Calculated properties

Formula & Space group & System & Functional & N(E) within ~0.4 eV of E$_F$ [states/eV per atom] \\
\hline
La2ScIr4Ga3 & C222 & Ag substituting for Ir (site 3 of 3), 1 in 12 & r2SCAN+SOC & 0.531 \\
Cr$_8$Ru & I4/mmm, tetragonal & neutral vacant Cr site (8-fold site), 27 atoms per supercell & PBEsol & 0.945 \\